PBEsol predicts that CoNi3Al4 (space group Im-3m) has a volume of 12 Å³ per atom.
r2SCAN gives Pt2Si2Zr (space group I4/mmm, #139) a density of states within about 0.2 eV of the Fermi level of 0.622 states/eV per atom.